NaAlGeSe4 (I222) was studied in r2SCAN+rVV10, where its net magnetic moment μ equals 0.00 μB per atom.
tetragonal BeK2SiSe4 (I-42m) was studied in DFT (r2SCAN), where its net magnetic moment μ equals 0.00 μB per atom.
Within DFT (r2SCAN), orthorhombic CrSbS3 (Pnma) (remark: the magnetic order is undecided) is found to have a net magnetic moment μ of 0.60 μB per atom.
BaPtHgIn2 (I4mm) was studied in r2SCAN+rVV10, where its net magnetic moment μ equals 0.00 μB per atom.
RbLiO (P4/nmm) was studied in r2SCAN+rVV10, where its net magnetic moment μ equals 0.00 μB per atom.
Within DFT (r2SCAN), BaSmMn2O6 (P4/mmm) (remark: 4f moments left out) is found to have a net magnetic moment μ of 0.70 μB per atom.
Within r2SCAN+rVV10, monoclinic AgC2O2 (C2/m) is found to have a net magnetic moment μ of 0.00 μB per atom.
hexagonal Y2ReRu3 intermetallic (P6_3/mmc) was studied in DFT (r2SCAN), where its net magnetic moment μ equals 0.00 μB per atom.
Within r2SCAN+rVV10, orthorhombic yttrium cobalt carbide YCoC2 (Amm2) is found to have a net magnetic moment μ of 0.00 μB per atom.
monoclinic potassium magnesium palladium fluoride K2MgPdF6 (C2/m) was studied in rev-vdW-DF2, where its net magnetic moment μ equals 0.00 μB per atom.
orthorhombic copper aluminum chloride CuAlCl4 (Pna2_1) was studied in r2SCAN+rVV10, where its net magnetic moment μ equals 0.00 μB per atom.
Within r2SCAN+rVV10, hexagonal calcium gallium iodide Ca2Ga2I (P6_3/mmc) is found to have a net magnetic moment μ of 0.00 μB per atom.
Within DFT (r2SCAN), tetragonal sodium nitride NaN (I-4m2) is found to have a net magnetic moment μ of 0.00 μB per atom.
Within r2SCAN+rVV10, monoclinic Cs2NH2F (Cm) is found to have a net magnetic moment μ of 0.00 μB per atom.
cubic Li2BaPb intermetallic (F-43m) was studied in DFT (r2SCAN), where its net magnetic moment μ equals 0.00 μB per atom.
orthorhombic ScOAt (Pmmn) was studied in r2SCAN+D4, where its net magnetic moment μ equals 0.00 μB per atom.